First-principles data

[SevenNet-0 (machine-learned potential)] CoCuSi2 (cobalt copper silicide) in Pmn21, No. 31 (remark: doubtful: it relaxed to a cell whose proportions differ from the given one's by over 8%): lowest optical phonon at the zone centre (negative if imaginary) = 101.3 cm⁻¹
[DFT (PBE)] ordered In0.4Ga0.6P in Cm, No. 8: lowest optical phonon at the zone centre (negative if imaginary) = 62.02 cm⁻¹
[DFT (PBE)] MgZn5O6 (magnesium zinc oxide) in P31m, No. 157: lowest optical phonon at the zone centre (negative if imaginary) = 97.25 cm⁻¹
[SevenNet-0 (machine-learned potential)] CrVO4 (chromium vanadium oxide) in I41md, No. 109: lowest optical phonon at the zone centre (negative if imaginary) = -122.2 cm⁻¹
[DFT (PBEsol)] PbSnSSe in P3m1, No. 156: lowest optical phonon at the zone centre (negative if imaginary) = 38.62 cm⁻¹
[MACE-MPA-0 (machine-learned potential)] ordered Mg0.2Zn0.8S in I-4, No. 82: lowest optical phonon at the zone centre (negative if imaginary) = 92.93 cm⁻¹
[PET-OMAD-S (machine-learned potential)] Si3GeSn2 in P3m1, No. 156: lowest optical phonon at the zone centre (negative if imaginary) = 39.89 cm⁻¹
[rVV10] C in Fmmm, No. 69: lowest optical phonon at the zone centre (negative if imaginary) = 861.1 cm⁻¹
[SevenNet-l3i5 (machine-learned potential)] PtPdTe4 (platinum palladium telluride) in P21/c, No. 14: lowest optical phonon at the zone centre (negative if imaginary) = 35.16 cm⁻¹
[PET-OMat-S (machine-learned potential)] Mn-Fe-Ni compound MnFe2Ni3 in P2/m, No. 10: lowest optical phonon at the zone centre (negative if imaginary) = 112.8 cm⁻¹
[DFT (PBEsol)] Mg2Cl3Br in P-6m2: lowest optical phonon at the zone centre (negative if imaginary) = 45.14 cm⁻¹
[PET-OMAD-S (machine-learned potential)] Rh-Cu-Al compound RhCuAl4 in I422, No. 97: lowest optical phonon at the zone centre (negative if imaginary) = 130.4 cm⁻¹
[DFT (PBEsol)] GaBP2 in P3m1, No. 156: lowest optical phonon at the zone centre (negative if imaginary) = 113.9 cm⁻¹
[PET-OMat-S+D3(BJ) (machine-learned potential)] InGa2Se3 (indium gallium selenide) in Cm, No. 8: lowest optical phonon at the zone centre (negative if imaginary) = 37.47 cm⁻¹
[DFT (PBEsol)] ordered Ga0.2Al0.8As0.6Sb0.4 in R3m, No. 160: lowest optical phonon at the zone centre (negative if imaginary) = 37.75 cm⁻¹
[DFT (PBEsol)] ordered Ta0.5Nb0.5C in P4/mmm, No. 123: lowest optical phonon at the zone centre (negative if imaginary) = 183.7 cm⁻¹
[MACE-MPA-0 (machine-learned potential)] ordered Mg0.5Cd0.25Zn0.25O in Cm, No. 8: lowest optical phonon at the zone centre (negative if imaginary) = 73.86 cm⁻¹
[PET-OMat-S (machine-learned potential)] PtPdSi in F-43m: lowest optical phonon at the zone centre (negative if imaginary) = 169.4 cm⁻¹
[SevenNet-l3i5 (machine-learned potential)] Ti2MnCo in P4/mmm: lowest optical phonon at the zone centre (negative if imaginary) = 140.8 cm⁻¹
[PET-OMat-S (machine-learned potential)] Th-Ni compound ThNi in Pnma, No. 62: lowest optical phonon at the zone centre (negative if imaginary) = 31.48 cm⁻¹
[DFT (PBEsol)] ScTaGe4 in F222: lowest optical phonon at the zone centre (negative if imaginary) = 89.41 cm⁻¹
[rev-vdW-DF2] BN in P-6m2, No. 187, 2D slab, 1L: lowest optical phonon at the zone centre (negative if imaginary) = 804.0 cm⁻¹
[PET-OMat-S+D3(BJ) (machine-learned potential)] Al5P3As2 in R3m: lowest optical phonon at the zone centre (negative if imaginary) = 55.51 cm⁻¹
[PET-MAD-S 1.6 (machine-learned potential)] TiTaGe2Si2 in C2, No. 5: lowest optical phonon at the zone centre (negative if imaginary) = 115.1 cm⁻¹